Simulation summary

orthorhombic YMn2GeC [Cmcm, no. 63], spins alternating (100) planes
functional: PBEsol
magnetization M: 0.00 μB per atom